DFT results

r2SCAN + SOC predicts that orthorhombic CsH3 (space group No. 63) has a SOC-induced valence-band spin splitting of 0.00 meV, a valence-band spin-splitting coefficient α of 0.00 eV Å, a spin splitting ΔCB of 0.00 meV and a coefficient α of the linear-in-k spin splitting in the conduction band of 0.00 eV Å.
r2SCAN + SOC gives rhombohedral zinc chloroborate boracite a SOC-induced valence-band spin splitting of 0.00 meV and a spin splitting ΔCB of 0.00 meV.